compound; symmetry; theory; ΔE(VB1–VB2) [eV]
orthorhombic KCuThSeS2; Cmcm; r²SCAN+rVV10; 0.09
triclinic C32H26N2O12; P-1; r²SCAN+rVV10; 0.14